Li2AgVS3Se in Cm, no. 8 was studied in HSEsol (remark: doubtful: it includes the strain energy of another functional's geometry), where its energy of mixing from Ag3VS3Se and Li3VS3Se in the R3m structure equals -13.16 meV/atom.